Computed values

[GGA-PBEsol] rhombohedral Co4Ga3Zn (R-3m), (10-10) face, d_slab = 3.5 Å: theoretical band gap = 0.00 eV
[GGA-PBEsol] tetragonal Ir2RuW3 (P4/mmm), (101) face, d_slab = 5.4 Å: theoretical band gap = 0.00 eV
[HSE] monoclinic Al5Co2Rh2Ru (Cm), (010) face, d_slab = 8.2 Å: theoretical band gap = 0.00 eV
[HSE] CoTeMoO6 (P21212), sheet, 2 layers (remark: not the ground state): theoretical band gap = 3.29 eV